Calculated properties

According to GGA-PBEsol, monoclinic Fe10Si [C2/m] (no spin) (remark: doubtful: the cells may differ in a second way, such as a distortion that only some of them made, so their differences needn't come from the stated change) has a DOS near E_F (about ±0.4 eV) of 1.469 states/eV per atom and a ΔE relative to the FM-initialized calculation of 203.4 meV per Fe atom.

According to r²SCAN, cubic Mg4Ti4FeRu3Ni4 [P-43m] has a DOS near E_F (about ±0.4 eV) of 0.410 states/eV per atom.

At the r²SCAN level, rhombohedral Ga6Se3S2 [R-3m] shows a DOS near E_F (about ±0.4 eV) of 0.177 states/eV per atom.

At the rVV10 level, C8H4As2 [P21/c] (at 3 GPa) (remark: doubtful) shows a DOS near E_F (about ±0.4 eV) of 0.045 states/eV per atom.

According to GGA-PBEsol, tetragonal CoAg6Al [P4/mmm] has a DOS near E_F (about ±0.4 eV) of 0.596 states/eV per atom and a max. atomic spin moment m_s of 1.664 μB.

At the HISS level, DyCuPb [P4222] (remark: doubtful: the cells may be in different spin or electronic states, so their differences needn't come from the stated change) shows a DOS near E_F (about ±0.4 eV) of 0.460 states/eV per atom, a spin polarization ratio near the Fermi energy of 13.69 % and a max. atomic spin moment m_s of 5.184 μB.

According to LDA, tetragonal FeSi5 [I4/mcm] (on the lattice of FeGa5) has a DOS near E_F (about ±0.4 eV) of 0.487 states/eV per atom, a spin polarization ratio near the Fermi energy of 14.47 % and a max. atomic spin moment m_s of 1.704 μB.

According to r²SCAN, γ-Cu9In4 (at 5 GPa) has a DOS near E_F (about ±0.4 eV) of 0.176 states/eV per atom.

According to HSE06+D3(BJ), trigonal InAl2B5N8 [P3m1] has a DOS near E_F (about ±0.4 eV) of 0.150 states/eV per atom.

At the HISS level, MnCuCo4Sn2 [P4/mmm] (remark: doubtful: it relaxed to a cell whose proportions differ from the given one's by over 8%) shows a DOS near E_F (about ±0.4 eV) of 0.249 states/eV per atom, a spin polarization ratio near the Fermi energy of -19.04 % and a max. atomic spin moment m_s of 4.194 μB.

At the r2SCAN+SOC level, monoclinic Au6Sn5 [C2/c] shows a DOS near E_F (about ±0.4 eV) of 0.358 states/eV per atom.

According to LDA, rhombohedral Y5Ti3N8 [R-3m] (+0.8% uniaxial strain along [1-100]) has a DOS near E_F (about ±0.4 eV) of 0.282 states/eV per atom.

According to HSE, trigonal Ir2CoPtSi2 [P3m1] has a DOS near E_F (about ±0.4 eV) of 0.251 states/eV per atom, a spin polarization ratio near the Fermi energy of -19.84 % and a max. atomic spin moment m_s of 2.152 μB.

According to HSE, trigonal Nb2Sn3Te10 [P-3m1] has a DOS near E_F (about ±0.4 eV) of 0.380 states/eV per atom.

At the GGA-PBEsol level, trigonal ordered Al0.875In0.125As [P-3m1] (on the lattice of Al7InP8) shows a DOS near E_F (about ±0.4 eV) of 0.203 states/eV per atom.

At the HSE level, triclinic La4Pd3Rh [P-1] (+1% biaxial strain in the (001) plane) shows a DOS near E_F (about ±0.4 eV) of 0.573 states/eV per atom, an energy relative to the unstrained structure of 1.480 meV per atom and an average in-plane stress (σ_xx + σ_yy)/2 (tensile > 0) of 0.907 GPa.

At the LDA level, Sb3Te4 [P63/m] (remark: doubtful: it relaxed to a cell whose proportions differ from the given one's by over 8%) shows a DOS near E_F (about ±0.4 eV) of 0.523 states/eV per atom.

At the GGA-PBEsol level, 9R-BaRuO3 [R-3m] (-1% biaxial strain in the (0001) plane) shows a DOS near E_F (about ±0.4 eV) of 0.582 states/eV per atom, an energy relative to the unstrained structure of 2.240 meV per atom and an average in-plane stress (σ_xx + σ_yy)/2 (tensile > 0) of -2.397 GPa.

According to LDA, CrBiTe2 [R-3m] has a DOS near E_F (about ±0.4 eV) of 0.424 states/eV per atom and a max. atomic spin moment m_s of 3.336 μB.

According to LDA, tetragonal Ti8NiZn3 [P4/mmm] has a DOS near E_F (about ±0.4 eV) of 0.937 states/eV per atom.

At the GGA-PBEsol level, tetragonal BaCaMnCoO5 [I4/mmm] (-1% uniaxial strain along [001]) shows a DOS near E_F (about ±0.4 eV) of 0.457 states/eV per atom, a spin polarization ratio near the Fermi energy of -33.04 % and a max. atomic spin moment m_s of 3.007 μB.

At the GGA-PBEsol level, monoclinic Pb5Ge6C [Pm] shows a DOS near E_F (about ±0.4 eV) of 0.403 states/eV per atom.

According to r²SCAN, rhombohedral Ga5B2P4Sb3 [R3m] has a DOS near E_F (about ±0.4 eV) of 0.076 states/eV per atom.

According to r²SCAN, hexagonal Sc3GeN2 [P6_3/mmc] (at 3 GPa) has a DOS near E_F (about ±0.4 eV) of 0.193 states/eV per atom.

According to rVV10, triclinic C9H7Sb3 [P-1] has a DOS near E_F (about ±0.4 eV) of 0.121 states/eV per atom.

According to HSE, FeCoNi6 [Cmcm] has a DOS near E_F (about ±0.4 eV) of 0.329 states/eV per atom, a spin polarization ratio near the Fermi energy of -37.63 % and a max. atomic spin moment m_s of 3.396 μB.

According to r²SCAN, TiMoAl6 [Cmme] (at 8 GPa) has a DOS near E_F (about ±0.4 eV) of 0.240 states/eV per atom.

According to GGA-PBEsol, orthorhombic HfCuGa [Pnma] has a DOS near E_F (about ±0.4 eV) of 0.611 states/eV per atom.

According to GGA-PBEsol, orthorhombic Au9CuAg2 [Cmmm] has a DOS near E_F (about ±0.4 eV) of 0.274 states/eV per atom.

According to r²SCAN, trigonal Ba3Mn2FeO9 [P3m1] has a DOS near E_F (about ±0.4 eV) of 0.459 states/eV per atom, a spin polarization ratio near the Fermi energy of 30.36 % and a max. atomic spin moment m_s of 3.564 μB.

At the r²SCAN level, rhombohedral Mn2Pd4InSn [R-3m] (spins alternating (0001) planes) shows a DOS near E_F (about ±0.4 eV) of 0.358 states/eV per atom and a max. atomic spin moment m_s of 4.066 μB.

According to r²SCAN, orthorhombic La2Co2PbGe3Si2 [Iba2] has a DOS near E_F (about ±0.4 eV) of 0.363 states/eV per atom and an E − E(C2 ordering) of -2.974 meV per atom.